Computed values

α-cristobalite SiO2(101) with a single-silanol density of 4.9 nm⁻², band of the antisymmetric Mo-Cl stretch of Cl bonded to Mo (the lower in wavenumber of 2 such; one mode per cell) at the reacting site before the step O-MoCl4* + AlEt3 → O-MoEtCl3* + AlEt2Cl (earlier: MoCl5 binds at O-H and loses Cl as HCl), computational cell 1.6 nm² in area; GGA-PBEsol (remark: not checked against measurements; less sure, as it couples to atoms that were held); infrared intensity I⊥ (per cell, field perpendicular to the surface plane): 3.8 km/mol